* Ta$_5$Mo$_4$Zn (P4/mmm, No. 123): r²SCAN formation energy per atom -0.16 eV atom⁻¹
* C$_{18}$H$_{26}$N$_2$O$_{10}$P$_2$ (P$\bar{1}$, No. 2): r²SCAN+rVV10 formation energy per atom -0.56 eV atom⁻¹